compound	case	method	remark	stable charge state at the VBM of amorphous InGaZnO4 [e]	stable charge state with the Fermi level at the conduction band minimum of a-InGaZnO4 [e]
vacant O site with 2 additional H near the a-SiO2/a-InGaZnO4 interface (model #2)	d_int = 5.7 Å (in a-SiO2, from interface #1)	r2SCAN	one site in one model; shallow levels aren't counted; the passivant doesn't stay bonded at the defect; includes a wider rearrangement of the stack; its depth differs with its charge	4	0.00
an O vacancy with added H near the interface of amorphous Al2O3 on amorphous InGaZnO4	2.0 Å into the amorphous Al2O3 from interface 2	TASK	one site in one model; shallow levels aren't counted; the passivant doesn't stay bonded at the defect; a nearby site is lower; a lower state of another sort isn't counted; includes a wider rearrangement of the stack	3	1